DFT results

## Al$_4$GaSiY$_2$ in Amm2
r2SCAN meta-GGA results
volume: 19.0 Å³ per atom

## 211 MAX phase AlCTa$_2$
HSE12s+SOC results
volume: 14.2 Å³ per atom

## CdO$_6$Sn$_5$, two-dimensional (2D) nanosheet
r2SCAN+rVV10 results
remark: doubtful
electron affinity: 3.30 eV

## BaCa3Pd6Cu2 in R3m
r2SCAN+rVV10 results
density of states within about 0.4 eV of the Fermi level: 0.372 states/eV per atom

## Bi2Sb4SeTe8 in P3m1
PBEsol+D3(BJ) results
remark: doubtful: it includes the strain energy of another functional's geometry
formation energy: -0.12 eV per atom

## Co$_4$GeRu$_4$Si$_3$ in Pm
r2SCAN meta-GGA results
density of states within about 0.4 eV of the Fermi level: 0.710 states/eV per atom
spin polarisation near the Fermi level: -24.29 %
largest spin moment on one atom: 1.494 μB

## Ge5C7 in Cm, -3.6% biaxial strain in the (001) plane, other dimensions held
r2SCAN meta-GGA results
mean distance to the nearest neighbour: 1.740 Å
shortest distance from C to its first shell of neighbours: 1.547 Å
longest distance from C to its first shell of neighbours: 1.943 Å

## Hf$_3$O$_8$Zr in P$\bar{4}$m2, (001) in-plane biaxial strain of -2%
HSE06@PBE results
theoretical smallest direct gap: 6.510 eV

## AsBiGa$_2$ in I$\bar{4}$2d
MACE-MPA-0 (machine-learned potential) results
bulk modulus: 47 GPa

## HgLi$_2$S$_2$Se$_2$Si in Ama2
PET-OMat-S (machine-learned potential) results
shear modulus (Hill average): 15.85 GPa
Young's modulus (Hill average): 41.17 GPa
highest zone-centre vibration of the computed cell: 478.2 cm⁻¹
energy relative to the Fmm2 order: 13.16 meV/atom
Poisson's ratio (Hill average): 0.299
longitudinal speed of sound in a polycrystal: 3.650 km/s

## S$_2$Si in I4/mcm
rev-vdW-DF2 results
onset of strong absorption (10 per μm): 3.969 eV
reflectance at 589 nm: 16.21 %
refractive index at 589 nm: 2.348
extinction coefficient at 589 nm: 0.000
refractive index at 193 nm: 2.771
extinction coefficient at 193 nm: 1.590

## CdFeIr$_2$ in Fm$\bar{3}$m
DFT-LDA results
density of states within about 0.2 eV of the Fermi level: 0.536 states/eV per atom
mean Fermi velocity: 4.102 10⁵ m/s
spin polarisation near the Fermi level: 60.21 %
largest spin moment on one atom: 3.071 μB

## AgI$_3$Pb in Cmcm
DFT (PBEsol) results
lowest optical phonon at the zone centre (negative if imaginary): -32.70 cm⁻¹

## Mg2GaSbN4 in Pmn21
vdW-DF2 results
remark: doubtful
hole mass (harmonic mean over directions): 0.663 m_e

## HfPbRb$_2$Se$_4$ in P1
r2SCAN meta-GGA results
remark: doubtful
mean electron effective mass: 0.66 electron masses

## InNNb$_3$ in Cmcm
DFT (PBEsol) results
lowest optical phonon at the zone centre (negative if imaginary): 95.78 cm⁻¹

## C$_6$H$_3$F$_5$O$_3$Se in P$\bar{1}$, under 0.5 GPa pressure
r2SCAN+D3(BJ) results
lowest optical phonon at the zone centre (negative if imaginary): 17.99 cm⁻¹

## As$_2$Ba$_2$Cd in Ibam
AM05 results
theoretical smallest direct gap: 0.862 eV

## Se$_5$V$_2$ in Pmmn
MVS results
hole mass (harmonic mean over directions): 0.798 m_e
median energy of the optical transitions: 2.268 eV

## V4WIr5 in P4/mmm
TPSS results
remark: doubtful: it includes the strain energy of another functional's geometry
formation energy: -0.45 eV per atom

## Ag$_2$CoGeSe$_4$ in Pmn2$_1$, AFM ↑↑↓↓
DFT (PBEsol) results
density of states within about 0.4 eV of the Fermi level: 0.473 states/eV per atom
largest spin moment on one atom: 1.838 μB
energy relative to the parallel start: -22.29 meV per Co atom

## MoW3S7Te in P3m1
vdW-DF-C09 results
remark: doubtful: the gap is so narrow that the bands may be inverted
hole mass (harmonic mean over directions): 1.138 m_e

## C$_7$H$_8$O$_2$Te in P$\bar{1}$
rVV10 results
volume: 10.6 Å³ per atom

## Mg2Al in C2/c
r2SCAN meta-GGA results
shortest distance from Al to another atom: 2.997 Å